First-principles data

## C segregated at the Σ9 (221)[1-10] symmetric tilt grain boundary in bcc Mo, solute concentration at the boundary of 1 atom/0.89 nm²
GGA-PBEsol results
remark: only its sign in r2SCAN was checked against measurements
solute-induced change in the work of separation per solute atom in the Rice-Wang model, solute staying where cleavage leaves it (negative = embrittling): 0.64 eV

## grain-boundary O in fcc Cu (Σ9 asymmetric tilt, planes (111)/(-1-15), axis [1-10]), solute concentration at the boundary of 1 atom/1.00 nm²
r²SCAN results
remark: only its sign was checked against measurements
solute-induced change in the work of separation per solute atom in the Rice-Wang model, solute staying where cleavage leaves it (negative = embrittling): -1.23 eV
solute-induced change in work of separation, without solute migration to a more stable surface site: -0.20 J m⁻²